Computed values

Compound  Space group  System  Method  ΔH$_{f}$ [eV atom⁻¹]  experimental value
double perovskite Sr$_{2}$CdTeO$_{6}$  -  -  DFT-r2SCAN  -2.17  -
Hf$_{3}$Cu$_{2}$Ge$_{3}$  Cmcm  -  DFT-r2SCAN  -0.56  -
ZrTi3As2  I4mm  -  DFT-r2SCAN  -1.00  -
RbBiS$_{2}$  R-3m  -  r²SCAN+rVV10  -0.93  -
GdSiB  P-6m2  -  r²SCAN+rVV10  -0.71  -
Y$_{5}$Ir$_{3}$  P4/ncc  -  DFT-r2SCAN  -0.83  -
Sc23ReSe24S24  P1, no. 1  -  DFT-r2SCAN  -1.62  -
Cu$_{2}$CdSnSe$_{2}$S$_{2}$  Fmm2  -  DFT-r2SCAN  -0.49  -
Fe$_{4}$CoAl$_{5}$  P4/mmm  no spin  DFT-r2SCAN  -0.17  -
Au$_{2}$GaTe$_{3}$  Cc  -  DFT-r2SCAN  -0.18  -
Cu$_{16}$Cd$_{7}$PdO$_{32}$  I-4  -  r²SCANh  -0.76  -
PrRh2Pb  Pmma  -  DFT-r2SCAN  -0.57  -
SrAg$_{2}$SiSe$_{4}$  I-42m  -  DFT-HSE06  -0.87  -
AgGaTeS  Cc  -  DFT-HSE06  -0.49  -
Y$_{4}$C$_{5}$  Pmc2$_{1}$  -  DFT-r2SCAN  -0.47  -
Zr$_{6}$C$_{2}$N  P-3m1  -  DFT-r2SCAN  -0.93  -
SrAu2Zn9  I41/amd  -  DFT-r2SCAN  -0.29  -
AgZnAl$_{2}$  R3m  -  DFT-r2SCAN  -0.01  -
Ti$_{9}$SnO$_{20}$  C2/m  -  DFT-r2SCAN  -3.16  -
CeAuGa3  I4mm  -  r²SCAN+rVV10  -0.66  -
TiCu$_{2}$P  I4$_{1}$/amd  -  DFT-r2SCAN  -0.63  -
beta-platinum dioxide  -  -  DFT-r2SCAN  -0.63  PtO2 (phase not stated): formation enthalpy = -133.3 kJ/mol
MnCo$_{4}$Ga$_{3}$  Pmmm  -  DFT-r2SCAN  -0.20  -
Ca$_{2}$Mg$_{2}$P$_{3}$  C2/m  -  DFT-r2SCAN  -1.14  -